initially clean Ge(100)-p(2×2) with buckled dimers after adsorption of 7.8 F atoms per nm², removal of one surface atom as GeF(g), 1.28 nm² surface cell
functional: r2SCAN+rVV10
remark: not checked against measurements; a rebuilt layer, which a real surface needn't reach; an upper bound
removal energy of the most easily removed site found, with surface species providing any ligands: 4.04 eV

structure obtained from a monolayer of MoS2 by exchanging 2.9 S/nm² for 2 O apiece, removal of one surface atom as SO(g), 1.40 nm² surface cell
functional: rev-vdW-DF2//r2SCAN+rVV10
remark: not checked against measurements; a rebuilt layer, which a real surface needn't reach; an upper bound; its electronic state is in doubt; this coverage is unstable against its neighbours, or a lower structure was missed
removal energy of the most easily removed site found, with surface species providing any ligands: 1.19 eV

initially unpassivated aluminum (110) surface with chlorine adsorbed to an areal density of 1.1 atoms/nm², removal of one surface atom as AlCl(g), 0.90 nm² surface cell
functional: rev-vdW-DF2//r2SCAN+rVV10
remark: not checked against measurements; an upper bound
removal energy of the most easily removed site found, with surface species providing any ligands: 2.03 eV

(111)-oriented bixbyite In2O3 hydroxylated to 3.4 bridging OH per nm² and then covered with 4.5 adsorbed HF per nm², removal of one surface atom as H2O(g), 1.78 nm² surface cell
functional: r2SCAN+rVV10
remark: not checked against measurements; a rebuilt layer, which a real surface needn't reach; an upper bound
removal energy of the most easily removed site found, with surface species providing any ligands: 1.26 eV